Compound; Functional; Remark; Thermodynamic threshold energy at 0 K [eV]
gas-phase dissociative ionization e⁻ + BH3(NMe3) → BH2(NMe3)⁺ + H + 2 e⁻; CCSD(T)//ωB97X-D3(BJ); not checked against measurements; 9.47
gas-phase dissociative ionization e⁻ + SiMe2(OEt)2 → SiMe(OEt)2⁺ + CH3 + 2 e⁻; PBE0-D3(BJ)//ωB97X-D3(BJ); not checked against measurements; 9.72